Computed values

wurtzite gallium(III) nitride, Fe_Ga-B_Ga complex, charge +1, spin 3, about C1 symmetry, nucleus: Ga with 4 N at 1.93 to 1.95 Å, 3.16 Å from the atom with the most spin; r2SCAN on HSE06 geometries (remark: a state with opposed spins is lower; not HSE06's ground state); nuclear quadrupole coupling constant (NQCC) of gallium-69: 10.7 MHz; N↑ − N↓ in the atom's Voronoi cell: 0.005 electrons
ordered Hf0.5Zr0.5O2 (No. 7), v_O-Ga_Hf complex, polar orthorhombic phase, Hf and Zr in alternate (001) planes, charge +2, spin 1/2, on the O site with 2 Hf and 1 Zr at a mean 2.11 Å, about C1 symmetry, nucleus: O with 1 Ga at 1.93 Å and 2 Zr at 2.12 to 2.25 Å, 2.64 Å from the atom with the most spin; r2SCAN on HSE06 geometries; oxygen-17 quadrupole coupling constant (QCC): -2.78 MHz; N↑ − N↓ in the atom's Voronoi cell: 0.051 electrons
reaction Al(acac)(CH3)2* → Al(acac)(CH3)* + CH3* on Al/Cu-terminated θ-CuAl2(101), acac: acetylacetonate; r2SCAN+rVV10//rev-vdW-DF2 (remark: the same calculation in rev-vdW-DF2 missed its lab check); energy barrier for the surface reaction from the adsorbed initial state: 0.59 eV; apparent activation energy relative to the gas-phase reactant: -0.73 eV
pristine ruthenium (0001) substrate, C atom (bonded to H and C, and to 3 Ru of the surface) of intact adsorbed dicobalt hexacarbonyl tert-butylacetylene, coverage 0.63 per nm²; RPBE ΔSCF on r2SCAN+rVV10 geometries (remark: not checked against measurements; partly dissociated, with a bond stretched by over 18%); core-level C 1s binding-energy shift (relative to C bonded to H, C and 2 Co in gaseous CCTBA, after adding the adsorbate-free surface's work function): -1.15 eV
hydrogen diffusion along the Σ5 (210)[001] symmetric tilt grain boundary in fcc iridium; GGA-PBEsol (remark: the same calculation in r2SCAN missed its lab check); ΔE_seg (reference: most stable solute site in bulk Ir, negative = segregation favored): -0.88 eV
ZrB2 (zirconium diboride) (No. 191), Cr diffusing by the vacancy mechanism, on Zr's site, paired with a vacancy of Zr; RPBE on r2SCAN geometries (remark: not checked against measurements; activation energies built on it missed their lab check); E_m in the (001) plane: 5.10 eV; upper bound on the migration barrier for three-dimensional diffusion: 7.72 eV; highest transition-state energy among the impurity hops, referenced to the ground-state impurity–vacancy complex: 3.38 eV
2H-aluminum nitride, v_N-Y_Al complex, charge +2, spin 1/2, about Cs symmetry, nucleus: Y with 4 N at 2.14 to 2.83 Å, part of the defect, 3.16 Å from the atom with the most spin; PBEsol on HSE06 geometries; N↑ − N↓ in the atom's Voronoi cell: 0.198 electrons
OH-terminated α-cristobalite SiO2(101) with 4.9 single Si-OH groups per nm², band of the symmetric N-C stretch of CH3 bonded to N (2 modes per cell) at the reacting site after the step O-H* + Mo(NMe2)4 → O-Mo(NMe2)3* + HNMe2, 1.6 nm² cell; rev-vdW-DF2 (remark: the product may have lower forms); mean length of the bonds involved in the stretch: 1.469 Å
clean Si(001)-2×1, band of the rock of SnH2 bonded to Ge (mixed with the torsion of SnH2 bonded to Ge; one mode per cell) at the reacting site after the step SnH4(g) → SnH3* + H* (at neighbouring atoms of two dimers in one row (bare Si and bare Ge)), 2.4 nm² cell; GGA-PBEsol (remark: not checked against measurements; the product may have lower forms; rough, from few k-points); IR intensity per cell summed over both in-plane directions: 11 km/mol
bilayer of BiTeBr (Te-Bi-Br from the bottom) on BiTeBr (Br-Bi-Te from the bottom) in AcB BcA stacking, sites lettered from the bottom, anions in capitals; DFT-LDA (remark: not checked against measurements); energy relative to AcB CaB stacking: 121.84 meV per unit cell; interlayer separation measured between the facing planes of atoms: 3.877 Å
monoclinic HfO2 (P21/c), Te on O's site, charge -1, spin 1/2, on the O site with 3 Hf at a mean 2.08 Å, about C1 symmetry, nucleus: O with 3 Hf at 2.05 to 2.24 Å, 2.24 Å from the atom with the most spin; HSE; ¹⁷O A-tensor eigenvalue of smallest magnitude: -0.44 MHz; ¹⁷O principal hyperfine coupling constant (middle by magnitude): 0.94 MHz; ¹⁷O principal hyperfine coupling constant (largest in magnitude): -6.54 MHz; A_iso^core(¹⁷O): 0.43 MHz
hydroxylated α-Al2O3(0001), with 15.3 bridging OH per nm², band of the O-H stretch of hydrogen-bonded OH bonded to two Al (one mode per cell) at the reacting site before the step O-H* + Si(nPr)Cl3 → O-Si(nPr)Cl2* + HCl, 1.4 nm² cell; r2SCAN+rVV10 (remark: such values missed their lab check in r2SCAN+rVV10; rough for a hydrogen-bonded group); anharmonicity-corrected wavenumber (Morse model): 3376 cm-1
Al7BN8 (No. 8), Si_i center, an ordered alloy; r²SCAN (remark: the guest may have taken a host atom's site); Bader charge of the Si atom in charge state +4: 3.17 e
amorphous 4:1:1 indium-gallium-zinc oxide, O atom (bonded to 2 In, 1 Ga and 1 Zn; 3.72 Å from the defect) at an O vacancy (charge +2; the missing O was bonded to 4 In; nearest metals In at 2.0 Å, In at 2.3 Å, In at 2.5 Å, In at 2.6 Å and In at 3.1 Å); HSE06 on r2SCAN geometries (remark: such values missed their lab check; a learned potential made the glass; includes a lasting rearrangement of the glass); ¹⁷O NMR quadrupolar coupling parameter C_Q: -1.57 MHz
polar o-Hf0.5Zr0.5O2 with 3.12% of the cations replaced by Ba and 1.56% of the O sites left vacant as compensation, (111) film at -3% biaxial strain, one quasi-random Zr16Hf15BaO63 cell, uniform polarization reversal with oxygen crossing the cation planes, through Pbcm; HSE06 on r2SCAN+rVV10 geometries (remark: not checked against measurements); switching barrier E_b: 134.5 meV per formula unit
an extra Y atom in amorphous SiO2 with one OH group to six Si, charge +3, Fermi level at mid-gap, mean over cells' lowest sites; r2SCAN+rVV10 on r2SCAN geometries (remark: not checked against measurements; the glass is a bond-switching model); incorporation energy with respect to bulk Y: -0.89 eV; formation energy with μ_Y set to the energy of an isolated Y atom: -5.22 eV
the aqueous oxidation of the Si-H bond of SiH(SiH3)2-H (a cluster model of silicon) by HO2⁻, 4 further explicit waters, etchant at 1 mol/L, multistep oxidation; ωB97M-V/SMD//B3LYP-D4 (remark: this method missed its lab check; the change with temperature is unreliable); ΔG‡ at 80 °C (maximum rise in G from the reactants or any prior minimum): 92.2 kJ/mol; log10 of the reaction rate per bond in 1/s from the Eyring equation at 80 °C with 1 M etchant: -0.8
surface obtained by adding 8.4 F atoms per nm² to the bare (100) face of TiN, recoil ejection of TiF from the surface, kick along the outward normal to the group TiF as a whole, which has 5 Ti-N bonds to the surface and whose Ti lies 1.77 Å below the highest atom, 0.71 nm² cell at 0 K; r2SCAN molecular dynamics (remark: not checked against measurements; a weaker kick sends it skimming sideways, and might free it in the end; the threshold for a recoil of one of its atoms alone could be quite different); minimum recoil energy for ejection: 10.5 eV; recoil threshold energy normalised by the frozen-atom removal energy: 1.27
V_N + 2H defect close to the Al2O3/GaN(0001) interface, 0.9 Å into the GaN from interface 2, the N face, (000-1), of GaN against Al2O3; HISS (remark: one site in one model; includes a wider rearrangement of the stack; the defect moves or rebonds away from this site; an unsure charge correction; the passivant doesn't stay bonded at the defect; not checked against measurements); E_bind (positive = bound) referenced to 2 H atoms in vacuum, E_F = E_V of GaN: 8.04 eV
glassy In2O3, O atom (bonded to 4 In; 1.74 Å from the defect) at interstitial H (charge +1; as a hydroxyl; nearest metals In at 2.6 Å, In at 2.6 Å, In at 2.6 Å, In at 2.7 Å and In at 2.8 Å); r²SCAN (remark: not checked against measurements; a learned potential made the glass; without the cell's charged background, about 0.2 eV higher per unit of positive charge; with the core hole its sign may differ); initial-state O 1s core-level shift (CLS) from the mean O binding energy in the defect-free film: 0.52 eV; initial-state oxygen 1s core-electron binding energy minus that of the same atom without the defect: 0.22 eV
reaction AlH(CH3)2* → Al(CH3)2* + H* on Al-terminated γ-TiAl(110) precovered with 17.5 F per nm², 1.37 nm² cell; rev-vdW-DF2 (remark: this method missed its lab check on clean surfaces' barriers; the layer has a lower arrangement that the search missed; the barrier may be too high, as the path starts above the reactants' lowest state; the surface itself rearranges; the layer rearranges into a higher form than its reference, and a lower one may exist; the search may have missed a lower arrangement of the layer; may include a further rebuilding of the surface; it binds differently on the clean surface); change in apparent activation energy relative to the clean surface, both measured from the gas phase: 1.43 eV
pristine W(110) slab, band of the symmetric W-F stretch of F bonded to two W (mixed with the W-F stretch of F bonded to Mo and W; one mode per cell) at the reacting site after the step MoF6 → MoF5* + F*, 1.1 nm² cell; r2SCAN+rVV10 (remark: the product may have lower forms); mean length of the bonds involved in the stretch: 2.109 Å; Cartesian interatomic force constant along the bond: 7.1 eV/Å²; participation of the named motion in the band: 72 %
O3 on Rh(211) with 2.8 preadsorbed CH2CHCH2 per nm², 1.07 nm² cell; r2SCAN+rVV10//rev-vdW-DF2 (remark: the same calculation in rev-vdW-DF2 missed its lab check on clean surfaces; an adsorbed state may be short-lived; it may split as it lands; the slab's lower magnetic state isn't used); chemisorption or physisorption energy (negative if bound): -3.12 eV; ΔE_ads relative to the clean surface (positive = weaker adsorption): 0.25 eV
CdTe (cadmium telluride) (No. 216), in shear on (001) along [110], other stresses relaxed; GGA-PBEsol (remark: not checked against measurements); shear strain (engineering) at peak stress: 35 %
V_O+H near the SiO2/Si0.75Ge0.25(001) interface, with the Si0.75Ge0.25 strained to Si, 5.6 Å into the amorphous SiO2 from interface 1; TASK (remark: one site in one model; shallow levels aren't counted); lowest-energy charge state with the Fermi level at the Si0.75Ge0.25 valence band edge: 1 e; q (E_F at Si0.75Ge0.25 CBM): 0.00 e
amorphous In-Ga-Zn oxide (In:Ga:Zn = 1:2:1), Zn atom (bonded to 4 O; 3.30 Å from the defect) at interstitial H (charge +1; as a hydroxyl; nearest metals Ga at 2.3 Å, Ga at 2.6 Å, In at 2.7 Å, Ga at 2.8 Å and In at 3.0 Å); r²SCAN (remark: such values missed their lab check; a learned potential made the glass); ⁶⁷Zn NMR quadrupolar coupling parameter C_Q: -11.9 MHz; quadrupole asymmetry parameter η: 0.28
SiH(NMe2)3 adsorbed on 4H-SiC(0001), with one H on each top Si atom, coverage 1.02 per nm², intact; rev-vdW-DF2//r2SCAN+rVV10 (remark: not checked against measurements); E_slab+ads − E_slab − E_ads,free: -0.46 eV
clean InAs(110) slab, band of the antisymmetric Mo-O stretch of O bonded to In and Mo (one mode per cell) at the reacting site after the step MoO2Cl2 → MoO2Cl* + Cl*, 1.6 nm² cell; r2SCAN+rVV10 (remark: not checked against measurements; the product may have lower forms); absolute IR intensity A per cell (E-field perpendicular to the surface): 0.0 km/mol
initially bare Ge(100), with buckled dimers (p(2×2)), then modified (added Cl: 6.3 per nm²), recoil ejection of Cl from the surface, kick along the outward normal to the Cl atom, which has 1 Cl-Ge bond to the surface and is outermost, 1.28 nm² cell at 0 K; r2SCAN+rVV10 on r2SCAN geometries (remark: the same calculation in r2SCAN missed its lab check on differences between elements' cohesive energies); unrelaxed binding energy of Cl (cost of removal as a neutral atom, all atoms fixed): 3.63 eV
amorphous gallium zinc oxide with an atomic Ga:Zn ratio of 1:1, Ga atom (bonded to 4 O at 1.81 to 1.87 Å) (the 3rd highest in coupling of 3 such), defect-free, quenched sample 8; HSE06 on r2SCAN geometries (remark: such values missed their lab check; a learned potential made the glass); C_Q(⁷¹Ga): 9.4 MHz
substitutional chlorine impurity (Cl_O) in amorphous In-Ga-Zn-O of composition In:Ga:Zn = 2:1:2, charge +1, as a chloride ion, with Cl bonded to In at 2.59 Å, Zn at 2.66 Å, Zn at 2.74 Å, In at 2.76 Å; r²SCAN (remark: a learned potential made the glass); maximum harmonic wavenumber ν̃_max of the defect atoms, host held fixed: 227 cm-1; net Bader charge of that chlorine atom: -0.66 e
amorphous indium gallium oxide with an atomic In:Ga ratio of 2:1, In atom (bonded to 5 O; 3.22 Å from the defect) at an O vacancy (charge 0; the missing O was bonded to 3 In; nearest metals In at 1.7 Å, In at 2.0 Å, In at 2.2 Å, In at 3.2 Å and In at 3.3 Å); LAK on r2SCAN geometries (remark: such values missed their lab check, which had only other elements; a learned potential made the glass); C_Q (e²qQ/h) of ¹¹⁵In: 398 MHz